The band of the Hf-O stretch of OH bonded to Hf (the higher in wavenumber of 2 such; one mode per cell) at the reacting site after the step Hf-O-H* + SiCl4 → Hf-O-SiCl3* + HCl (earlier: HfCl4 binds at O-H and loses Cl as HCl, then H2O replaces the grafted group's Cl with OH, releasing HCl (three times)) on (101)-oriented alpha-cristobalite SiO₂ with 4.9 Q3 Si-OH surface sites per nm² (supercell cross-section 1.6 nm²) was studied in PBEsol (remark: the product may have lower forms), where its average length of the bonds undergoing the stretching vibration equals 1.981 Å. The band of the antisymmetric Si-H stretch of SiH2 bonded to two Si (one mode per cell) at the reacting site after the step Si2H6(g) → Si2H5* + H* (at an adatom and the nearest rest atom (bare Si and bare Si)) on clean Si(111)-2×2 with adatoms (supercell cross-section 1.5 nm²) was studied in rev-vdW-DF2 (remark: the product may have lower forms), where its average length of the bonds undergoing the stretching vibration equals 1.503 Å. The band of the N-H stretch of weakly hydrogen-bonded NH bonded to two Si (one mode per cell) on amorphous Si₃N₄ surface terminated with 4.3 NH₂ and 4.3 NH groups per nm² (supercell cross-section 1.2 nm²) was studied in PBEsol (remark: one small patch, and a learned potential made the glass), where its average length of the bonds undergoing the stretching vibration equals 1.028 Å.